crystal & space group & system & functional & remark & result \\
\hline
LaPtGe$_{3}$ & I4mm, no. 107 & (100)-oriented surface, 6.7 Å thick film & WC & - & electronic DOS in a window of about ±0.2 eV centered on the Fermi energy 0.528 states/eV per atom \\
Ca$_{2}$ZnNBi & P2$_{1}$/m, no. 11 & - & HSE06 hybrid DFT & - & formation energy per atom -0.71 eV atom⁻¹ \\
MgAs$_{4}$ & P2$_{1}$/c, no. 14 & - & r2SCAN meta-GGA & - & effective mass of electrons 0.32 mₑ \\
BaIr & R$\bar{3}$m, no. 166 & (11$\bar{2}$0)-oriented surface, 8.7 Å thick film & DFT (PBEsol) & - & ⟨d$_{NN}$⟩ 2.778 angstrom; geometric slab thickness excluding atomic radii 6.824 angstrom; shortest interatomic distance 2.439 angstrom \\
In$_{2}$Al$_{3}$N$_{5}$ & C2, no. 5 & gallium on the aluminum site (Ga$_\text{Al}$) (site 1 of 2), site fraction 1/9 & r2SCAN meta-GGA & - & lattice parameter a 10.24 angstrom; lattice parameter b 4.635 angstrom; c-axis lattice parameter 7.259 angstrom; mean dopant-site bond length (CN = 4) 1.958 angstrom; ΔV/V (per-atom volumes) 0.601 % \\
Fe2Ir9Ni & P4/mmm & Pd substituting for Ni, 1 in 4 & DFT (PBEsol) & doubtful & ΔE$_{sub}$ 0.03 eV \\
MgCdIn$_{4}$O$_{8}$ & R3m, no. 160 & neutral native indium interstitial (In$_\text{i}$), supercell of 28 atoms & r2SCAN meta-GGA & - & calculated largest spacing between adjacent energy levels near the Fermi level 0.287 eV; calculated energy of the lowest unoccupied state relative to the highest occupied state 0.000 eV \\
MgCd3Cu6Si2 & P3m1 & - & DFT (PBEsol) & - & cell volume per atom 14.1 A^3/atom \\
Sc$_{4}$SbTe$_{3}$ & C2/m, no. 12 & - & DFT-LDA & - & electronic DOS in a window of about ±0.4 eV centered on the Fermi energy 0.721 states/eV per atom \\
RbTlIn$_{2}$I$_{2}$Cl$_{2}$ & P2/m, no. 10 & - & r2SCAN meta-GGA & - & cell volume per atom 40.3 A^3/atom \\
FrAsSe3 & P21 & (100) surface, 14.8 Å film & DFT (PBEsol) & - & CBM depth below vacuum 3.04 eV \\
Cr$_{2}$Fe$_{5}$ & I4/mmm, no. 139 & - & PET-OMat-S (machine-learned potential) & - & softest optical mode frequency at q = 0 (negative if unstable) 84.12 1/cm \\